Q: What does HSEsol give for a slab model of the (0001) surface of Pd₄Sc₃Mg₂ (about 9 Å thick (on the ordered crystal's own axes))?
A: The theoretical VBM–CBM gap is 0.00 eV.

Q: What does DFT-HSE06 give for Ga₈Cd₂P₈SeS (Pm)?
A: The theoretical VBM–CBM gap is 2.27 eV.

Task: estimate the DFT-PBEsol result for the (100) surface plane of InPt₂Sr₂ (C2/c) (19.9 Å film).
Answer: theoretical VBM–CBM gap 0.00 eV

Q: What does DFT-HSE06 give for Bi₂Ni₂ZrMg (I4̄2d)?
A: The theoretical VBM–CBM gap is 0.32 eV.

Q: What does DFT-r2SCAN give for the (100) surface plane of Pd₂Te₂SeS (P2₁) (12.2 Å film)?
A: The theoretical VBM–CBM gap is 0.00 eV.

Task: estimate the DFT-r2SCAN result for a two-dimensional (2D) nanosheet of NbSe₅ (Cmcm) (3 layers).
Answer: theoretical VBM–CBM gap 0.00 eV

Task: estimate the DFT-r2SCAN result for Al₃CuCo (R3m).
Answer: theoretical VBM–CBM gap 0.00 eV

Task: estimate the DFT (LDA) result for PdTeO3 (P21/m).
Answer: theoretical VBM–CBM gap 0.42 eV